DFT results

PBEsol (partly with r2SCAN force constants) + T-matrix and Boltzmann transport gives Mg on Zn's site in ZnTe (space group F-43m) (neutral, 1e20 defects/cm³) (remark: the same calculation in r2SCAN missed its lab check; the change in the bonds probably reaches beyond the atoms calculated) a mean phonon-defect scattering rate from the force-constant change alone (0.5 THz) of 0.041 ns⁻¹, a mean phonon-defect scattering rate from the force-constant change alone (1 THz) of 2.1 ns⁻¹, a mean phonon-defect scattering rate from the force-constant change alone (1.5 THz) of 28 ns⁻¹ and a mean phonon-defect scattering rate from the force-constant change alone (2 THz) of 11 ns⁻¹.

HSE06 (partly with r2SCAN force constants) + T-matrix and Boltzmann transport predicts that a Pb_Zn center in zincite (zinc oxide) (neutral point defects, number density 1·10²⁰ cm⁻³) (remark: the same calculation in r2SCAN missed its lab check; the longest shear waves are probably too slow) has a mean phonon-defect scattering rate from the force-constant change alone (0.5 THz) of 0.10 ns⁻¹ and a mean phonon-defect scattering rate from the force-constant change alone (1 THz) of 1.9 ns⁻¹.

r2SCAN + T-matrix and Boltzmann transport gives Ni on In's site in bixbyite In2O3 (space group Ia-3) (S6-symmetric In site, charge -1, 2 unpaired electrons, no free-carrier scattering, 1e20 defects/cm³) (remark: this method missed its lab check on dopants that give free carriers; the defect's scattering is probably a little low; leaves out scattering by the defect's spin or reorientation) a mean phonon-defect scattering rate from the force-constant change alone (0.5 THz) of 0.0036 ns⁻¹, a mean phonon-defect scattering rate from the force-constant change alone (1 THz) of 0.062 ns⁻¹, a mean phonon-defect scattering rate from the force-constant change alone (1.5 THz) of 0.35 ns⁻¹, a mean phonon-defect scattering rate from the force-constant change alone (2 THz) of 1.2 ns⁻¹, a mean phonon-defect scattering rate from the force-constant change alone (3 THz) of 13 ns⁻¹ and a mean phonon-defect scattering rate from the force-constant change alone (4 THz) of 17 ns⁻¹.

r2SCAN + T-matrix and Boltzmann transport predicts that a H_i center in sphalerite zinc selenide (charge state +1, free-carrier scattering neglected, defect concentration 1 × 10²⁰ cm⁻³) (remark: this method missed its lab check on dopants that give free carriers; the defect's scattering is probably a little low; rough, as an atom is too loosely held to be harmonic) has a mean phonon-defect scattering rate from the force-constant change alone (0.5 THz) of 0.33 ns⁻¹, a mean phonon-defect scattering rate from the force-constant change alone (1 THz) of 15 ns⁻¹, a mean phonon-defect scattering rate from the force-constant change alone (1.5 THz) of 78 ns⁻¹, a mean phonon-defect scattering rate from the force-constant change alone (2 THz) of 49 ns⁻¹ and a mean phonon-defect scattering rate from the force-constant change alone (3 THz) of 39 ns⁻¹.